[r2SCAN] ZnAlPS (space group Pca21): total magnetic moment per atom = 0.00 Bohr magnetons per atom